Simulation summary

thortveitite-type In$_2$Ge$_2$O$_7$, sheared by +1.2% between the [100] and [010] axes by HSE06 => theoretical minimum vertical band gap 3.887 eV, E$_{strain}$ 0.298 meV/atom, shear stress τ 0.616 GPa; vs experimental value: unstrained In2Ge2O7 (C2/m): band gap = 4.43 eV
monoclinic Se$_2$O (#5) by rVV10 (remark: doubtful: it relaxed to a cell whose proportions differ from the given one's by over 8%) => formation enthalpy -0.2 eV/atom